the [Al(C2O4)(OH)(H2O)3] species in an aqueous medium (octahedral, singlet, ligand bound by 2 carboxyl O; ligand, in any protonation state: oxalate) was studied in ωB97M-V/SMD//B3LYP-D4 with no outer waters, where its minimum WBI of the Al–O bonds to the ligand's carboxyl donor atoms equals 0.39, its highest WBI among the bonds from Al to the ligand's carboxyl O atoms equals 0.40, its Al–OH Wiberg bond index equals 0.59, its lowest Al–O(H2O) WBI equals 0.32 and its max. WBI(Al–OH2) equals 0.33. Within ωB97M-V/SMD//B3LYP-D4 with no outer waters, [Al(C10H12N2O8)]⁻ in aqueous solution (distorted octahedral, singlet, ligand bound by 2 amine N and 4 carboxyl O; ligand, in any protonation state: ethylenediaminetetraacetate) is found to have a minimum WBI of the Al–O bonds to the ligand's carboxyl donor atoms of 0.41, a highest WBI among the bonds from Al to the ligand's carboxyl O atoms of 0.44 and a Wiberg bond order between aluminum and the ligand's amine nitrogen of 0.29. [Al(C2HO4)(H2O)4]2+ in water (octahedral, singlet, ligand bound by 2 carboxyl O, protonated at carboxyl O; ligand, in any protonation state: oxalate) was studied in ωB97M-V/SMD//B3LYP-D4 with no outer waters, where its minimum WBI of the Al–O bonds to the ligand's carboxyl donor atoms equals 0.33, its highest WBI among the bonds from Al to the ligand's carboxyl O atoms equals 0.41, its lowest Al–O(H2O) WBI equals 0.37 and its max. WBI(Al–OH2) equals 0.38. Within ωB97M-V/SMD//B3LYP-D4 with no outer waters, [Al(C3H3O4)(H2O)4]2+ in water (octahedral, singlet, ligand bound by 2 carboxyl O, protonated at carboxyl O; ligand, in any protonation state: malonate) is found to have a minimum WBI of the Al–O bonds to the ligand's carboxyl donor atoms of 0.37, a highest WBI among the bonds from Al to the ligand's carboxyl O atoms of 0.46 and an Al–OH₂ bond order (Wiberg) of 0.36. [Al(C2O4)(H2O)4]⁺(aq) (octahedral, singlet, ligand bound by 2 carboxyl O; ligand, in any protonation state: oxalate) was studied in ωB97M-V/SMD//B3LYP-D4 with no outer waters, where its minimum WBI of the Al–O bonds to the ligand's carboxyl donor atoms equals 0.41, its highest WBI among the bonds from Al to the ligand's carboxyl O atoms equals 0.42, its lowest Al–O(H2O) WBI equals 0.35 and its max. WBI(Al–OH2) equals 0.37.